First-principles data

According to mBJ, YBiO4 (space group I41/amd) (on the lattice of YVO4) has a hole mass (harmonic mean over directions) of 0.637 m_e.
According to DFT-PBEsol, strontium silicide (SrSi6) (space group P4/mmm) has a volume of 18.8 Å³/atom.
According to LAK, the Hf-Rh-Zn compound Hf2Rh2Zn (space group Immm) has a density of states within about 0.2 eV of the Fermi level of 0.653 states/eV per atom.
At the r2SCAN+rVV10 level, Mo2VSe2Te4 (space group P3m1) (-1% biaxial strain in the (0001) plane) shows a volume of 24.4 Å³/atom.
At the EAM (force field) level, the Ta-Ni-Pt compound Ta8Ni3Pt (space group I4/m) shows a volume of 16.0 Å³/atom.
At the DFT-r2SCAN level, chromium germanide (Cr7Ge) (space group Pm-3) ((111) biaxial strain, ε = -2%) shows a volume of 11.4 Å³/atom.
According to AM05, Co3Pd2Ni3 (space group P3m1) (remark: doubtful: it includes the strain energy of another functional's geometry) has a formation energy of 0.08 eV/atom.
At the optB88-vdW level, C4H9N5 (space group C2/c) (remark: doubtful) shows a mean electron effective mass of 5.73 m_e.
At the PET-OMat-S (machine-learned potential) level, cesium indium bismuth bromide (Cs2InBiBr6) (space group Fm-3m) ((001) biaxial strain, ε = +2%) shows a volume of 44.7 Å³/atom.
According to DFT-PBEsol, Mg3La2O6 (space group R3m) has a lowest optical phonon at the zone centre (negative if imaginary) of 48.83 cm⁻¹.
At the SG4 level, Si6Sn5 (space group C2/c) (remark: doubtful: it includes the strain energy of another functional's geometry) shows a formation energy of 0.19 eV/atom.
At the DFT-PBEsol level, the Au-Sn compound Au3Sn (space group Fm-3m) shows a density of states within about 0.2 eV of the Fermi level of 0.207 states/eV per atom, a mean Fermi velocity of 11.09 10⁵ m/s, an elastic constant C11 of 115.4 GPa, an elastic constant C12 of 127.9 GPa and an elastic constant C44 of 23.59 GPa.
According to DFT-HSE06, CoMnNi4 (space group Pm) has a net magnetic moment of 1.46 μB/atom.
According to BEEF-vdW, KAc2OsSe6 (space group Fm-3m) (remark: doubtful) has a volume of 28.7 Å³/atom.
At the DFT-r2SCAN level, titanium gallium carbide (Ti3GaC) (space group Pm-3m) ((001) biaxial strain, ε = +3%) shows a volume of 14.9 Å³/atom.
According to SevenNet-0 (machine-learned potential), ordered LiAlSe0.5Te1.5 (space group C2) has a formation energy of -0.82 eV/atom.